Calculated properties

gaseous RuClBr3, name: tribromochlororuthenium by PBE0-D3(BJ)//ωB97X-D3(BJ) => electronic energy of the triplet relative to the singlet 0.20 eV, electronic energy of the quintet relative to the singlet 0.10 eV
gaseous RhBr4⁺, singlet, cation of: rhodium tetrabromide by PBE0-D3(BJ)//ωB97X-D3(BJ) => electronic energy of the triplet relative to the singlet 0.58 eV, electronic energy of the quintet relative to the singlet 0.70 eV
gaseous HfH(NMe2)2⁻, singlet, anion of: bis(dimethylamido)hydridohafnium by ωB97M-V//ωB97X-D3(BJ) => electronic energy of the triplet relative to the singlet 0.38 eV
gaseous MoCl2Br3⁺, singlet, cation of: tribromodichloromolybdenum by r2SCAN-D4//ωB97X-D3(BJ) (remark: a ground state's spin is unsure) => electronic energy of the triplet relative to the singlet 0.53 eV
gaseous AsO2⁺, singlet, cation of: arsenic dioxide by ωB97M-V//ωB97X-D3(BJ) => electronic energy of the triplet relative to the singlet 0.58 eV
gaseous IrMeCl3⁺, singlet, cation of: trichloro(methyl)iridium by r2SCAN-D4//ωB97X-D3(BJ) => electronic energy of the triplet relative to the singlet 0.29 eV
gaseous ZrCl2(OtBu)⁻, singlet, anion of: (tert-butoxo)dichlorozirconium by B2GP-PLYP-D3(BJ)//ωB97X-D3(BJ) => electronic energy of the triplet relative to the singlet 0.33 eV
gaseous RuOCl⁺, singlet, cation of: chlorooxoruthenium by r2SCAN-D4//ωB97X-D3(BJ) => electronic energy of the triplet relative to the singlet 0.18 eV, electronic energy of the quintet relative to the singlet 0.04 eV
gaseous Ru(CO)2, name: dicarbonylruthenium by PBE0-D3(BJ)//ωB97X-D3(BJ) => electronic energy of the triplet relative to the singlet 0.15 eV
gaseous SOF⁻, singlet, anion of: fluorooxosulfur by r2SCAN-D4//ωB97X-D3(BJ) => electronic energy of the triplet relative to the singlet 0.26 eV
gaseous WO2Cl⁻, singlet, anion of: chlorodioxotungsten by B2GP-PLYP-D3(BJ)//ωB97X-D3(BJ) => electronic energy of the triplet relative to the singlet 0.60 eV
gaseous ZrMe3⁻, singlet, anion of: trimethylzirconium by r2SCAN-D4//ωB97X-D3(BJ) => electronic energy of the triplet relative to the singlet 0.22 eV
gaseous Rh(O)H2⁻, singlet, anion of: dihydridooxorhodium by ωB97M-V//ωB97X-D3(BJ) => electronic energy of the triplet relative to the singlet 0.18 eV
gaseous Co(PF3)2⁻, singlet, anion of: bis(trifluorophosphine)cobalt by PBE0-D3(BJ)//ωB97X-D3(BJ) (remark: a ground state's spin is unsure) => electronic energy of the triplet relative to the singlet 0.11 eV
gaseous SbF2⁻, singlet, anion of: antimony difluoride by PBE0-D3(BJ)//ωB97X-D3(BJ) => electronic energy of the triplet relative to the singlet 0.18 eV
gaseous HfCp(NMe2), name: (cyclopentadienyl)(dimethylamido)hafnium by ωB97M-V//ωB97X-D3(BJ) (remark: spin-contaminated) => electronic energy of the triplet relative to the singlet 0.31 eV